Calculated properties

Crystal  Symmetry  Case  Method  Result
α-WB  -  +4.5% uniaxial strain along [100], other dimensions held  r²SCAN+rVV10  density of states within about 0.2 eV of the Fermi level 0.300 states/eV per atom; energy relative to the unstrained cell 34.53 meV/atom; uniaxial stress, positive in tension 22.79 GPa
trigonal MgInVCl6  P312, trigonal  -  GGA-PBEsol  density of states within about 0.2 eV of the Fermi level 0.701 states/eV per atom; spin polarisation near the Fermi level 100 %; largest spin moment on one atom 1.884 μB
monoclinic Ag2ZnSnSeTe3  Cm, monoclinic  on the lattice of Ag2ZnSnSTe3  GGA-PBEsol  density of states within about 0.2 eV of the Fermi level 0.093 states/eV per atom
hexagonal CsTiI3  P63/mmc, hexagonal  -  GGA-PBEsol  density of states within about 0.2 eV of the Fermi level 0.773 states/eV per atom; spin polarisation near the Fermi level 82.56 %; largest spin moment on one atom 1.046 μB
monoclinic TaNb2W3Al2  C2, monoclinic  -  LDA  density of states within about 0.2 eV of the Fermi level 0.983 states/eV per atom
orthorhombic Fe5Al3  Cmmm, orthorhombic  +1.5% uniaxial strain along [001]  WC  density of states within about 0.2 eV of the Fermi level 0.943 states/eV per atom; spin polarisation near the Fermi level -33.24 %; largest spin moment on one atom 1.991 μB
tetragonal Ta3Ni4  I4/mmm, tetragonal  -1% uniaxial strain along [100]  TM  density of states within about 0.2 eV of the Fermi level 0.504 states/eV per atom
monoclinic Ag4SeF2  P2/m, monoclinic  -  r²SCAN  density of states within about 0.2 eV of the Fermi level 0.130 states/eV per atom; energy relative to the I4/mmm structure -70.00 meV/atom
tetragonal CuTi4Al5  P4/mmm, tetragonal  -  TASK  density of states within about 0.2 eV of the Fermi level 0.590 states/eV per atom
ZrPd2NiSi4  Pm  +2.25% biaxial strain in the (100) plane  GGA-PBEsol  density of states within about 0.2 eV of the Fermi level 0.385 states/eV per atom; energy relative to the unstrained cell 8.414 meV/atom; mean in-plane stress, positive in tension 4.229 GPa
FeNiPt6  I4/mmm  -  GGA-PBEsol  density of states within about 0.2 eV of the Fermi level 1.002 states/eV per atom; spin polarisation near the Fermi level -11.26 %; largest spin moment on one atom 3.102 μB
orthorhombic PtCuF4  Immm, orthorhombic  -1.5% uniaxial strain along [100]  GGA-PBEsol  density of states within about 0.2 eV of the Fermi level 0.536 states/eV per atom; spin polarisation near the Fermi level -63.62 %; largest spin moment on one atom 0.395 μB; energy relative to the unstrained cell 0.581 meV/atom; uniaxial stress, positive in tension -1.017 GPa
monoclinic NiGe2  C2/m, monoclinic  -1.5% uniaxial strain along [100]  r²SCAN  density of states within about 0.2 eV of the Fermi level 0.313 states/eV per atom; energy relative to the unstrained cell 1.520 meV/atom; uniaxial stress, positive in tension -2.091 GPa
monoclinic MnFe2PtPd2  C2/m, monoclinic  -  GGA-PBEsol  density of states within about 0.2 eV of the Fermi level 0.702 states/eV per atom; spin polarisation near the Fermi level -38.49 %; largest spin moment on one atom 3.495 μB
Cu8SnGe  P422  -0.5% uniaxial strain along [110]  HSE  density of states within about 0.2 eV of the Fermi level 0.168 states/eV per atom; energy relative to the unstrained cell 0.157 meV/atom; uniaxial stress, positive in tension -0.532 GPa
AuSbTe  C2/m  -  rMGGAC  density of states within about 0.2 eV of the Fermi level 0.221 states/eV per atom